{"formula": "rhombohedral perovskite LaAlO3", "case": "Co-for-Al substitution, charge 0, atom: O with 1 Al at 1.92 Å, 1 Co at 1.92 Å and 4 La at 2.48 to 2.87 Å, 1.9 Å from the defect", "xc": "DFT (r2SCAN)", "O Bader charge q (ground state) [e]": -1.37, "Δq_Bader(O) relative to the pristine bulk [e]": 0.18}
{"formula": "interstitial Nb in amorphous Ru80P20", "case": "initially placed in the largest voids and relaxed, averaged over sites", "xc": "PBEsol on r2SCAN geometries", "remark": "not checked against measurements; a learned potential made the glass", "insertion energy relative to bulk Nb [eV]": -0.39}